Formula, Symmetry, Functional, Computed band gap in GLLB-SC [eV]
KTl2AlF6, Fm-3m, GLLB-SC, 7.86
Cs2Sn4Se9, C2, GLLB-SC, 2.41
BeGaAsTe, P1, GLLB-SC, 2.22